Calculated properties

## VRuSi (space group F-43m)
SevenNet-l3i5 (machine-learned potential) results
V/N: 15.3 Å^3/atom